First-principles data

Crystal, Symmetry, Functional, Unit-cell parameter a [angstrom], Unit-cell parameter c [angstrom], Theoretical density [g cm⁻³], Mean nearest-neighbour (NN) spacing [angstrom]
CrW₂TiN₂, "P4mm, No. 99", r2SCAN, 2.981, 7.522, 12.31, 2.087